The recoil ejection of F from the surface of initially bare cubic TaN(100), then modified (N replaced by 3 F: 1.3 per nm²) (kick along the outward normal to the F atom, which has 1 F-Ta bond to the surface and is outermost, 0.77 nm² cell at 0 K) was studied in RPBE on r2SCAN geometries (remark: not checked against measurements), where its frozen-atom removal energy (to take neutral F far away with every atom frozen) equals 5.75 eV.

the reaction Rh(C2H4)2(acac)* + O* → Rh(CH3C(O)CHC(CH2)O)(C2H4)2* + OH* on Rh(100) (acac: acetylacetonate) was studied in RPBE//rev-vdW-DF2, where its activation barrier from the separately adsorbed reactants equals 1.05 eV.

Within r2SCAN ΔSCF, a Hf atom (bonded to 6 O at 1.98 to 2.69 Å and 1 F at 2.13 Å; bonded to the added F; 3.0 Å into the monoclinic HfO2(010) from the electrode's outer plane) at interstitial F (1.9 Å into the monoclinic HfO2(010) from the electrode's outer plane) in a stack of monoclinic HfO2(010) between Pt(111) electrodes (remark: atoms' shifts narrowly missed their lab check; one small model of the interface; the shift's zero is unsure by a few tenths of an eV; the frozen core made Hf's shifts 21% too large in test molecules) is found to have a core-level Hf 4f binding-energy shift (relative to the mean line 3 to 5.5 Å from the metal in the monoclinic HfO2(010) without the defect) of -0.18 eV.

Within DFT-r2SCAN, an O atom (bonded to 4 In; 3.51 Å from the defect) at an O vacancy holding two H (charge +2; as one H on metal and a hydroxyl; the missing O was bonded to 2 In and 1 Ga; nearest metals Ga at 1.8 Å, In at 2.3 Å, In at 2.4 Å, Zn at 3.4 Å and Zn at 3.7 Å) in amorphous In-Ga-Zn oxide (In:Ga:Zn = 5:1:6) (remark: not checked against measurements; a learned potential made the glass; without the cell's charged background, about 0.2 eV higher per unit of positive charge; with the core hole its sign may differ) is found to have an initial-state O 1s binding-energy shift (relative to its element's mean in the defect-free film) of 0.14 eV and an initial-state O 1s binding-energy shift (relative to the same atom without the defect) of -0.06 eV.

the dissociation of adsorbed Ni(CO)₄ into adsorbed Ni(CO)₃ and CO on the Ni/Si-terminated NiSi(111) surface bearing 3.5 CH₃ per nm² (surface cell area 1.16 nm²) was studied in rev-vdW-DF2 (remark: the layer rearranges into a higher form than its reference, and a lower one may exist), where its Ni-C distance in the transition state (breaking bond) equals 3.01 Å, its magnitude of the transition state's imaginary frequency (rigid slab) equals 174 cm-1, its net Bader charge on the adsorbate in the transition state equals -0.98 e and its zero-point correction to the forward barrier equals -0.05 eV.

Within r2SCAN+rVV10, ferroelectric t-BaTiO₃(001) (P4mm) between (001)-oriented aluminum plates with no voltage across them (17 cation planes thick, ending in BaO, fcc Al strained to fit the film, started as one domain, polarity named as it started) (remark: not checked against measurements; the film split into two opposed domains, so its polarization and field are only means; an electrode reconstructed; carriers spilled into the film in r2SCAN+rVV10, so barriers and fields reflect a pinned band edge, not the interface) is found to have an out-of-plane zero-field polarization of the structure in the film's middle of 8.9 μC/cm².

Within HSE06 ΔSCF, an Al atom (bonded to 4 N at 1.87 to 1.89 Å; 1.9 Å from the defect's centre; 1.4 Å into the Al0.25Ga0.75N from the interface at the N face (000-1) of Al0.25Ga0.75N) at an N dangling bond (backed by two Al and one Ga) (charge 0; spin moment 1 μB; 1.0 Å into the Al0.25Ga0.75N from the interface at the N face (000-1) of Al0.25Ga0.75N) in a stack of polar-oriented Al₀.₂₅Ga₀.₇₅N with SiO₂ overlayers (remark: atoms' shifts narrowly missed their lab check; one small model of the interface; the mean of any spin-split line; the frozen core made Al's shifts 12% off in test molecules) is found to have a core-level Al 2p binding-energy shift (relative to the mean line inside the Al0.25Ga0.75N without the defect) of -0.03 eV.

The etch reaction ScF3(s) + Hdmae(g) → ScF2(dmae)(g) + HF(g) (dmae = 2-dimethylaminoethoxide) of ScF₃ bulk [Pm-3m] was studied in HSE06-D3(BJ)//r2SCAN+rVV10 (remark: only r2SCAN+rVV10 has a lab check's verdict), where its overall reaction energy per atom removed equals 3.22 eV.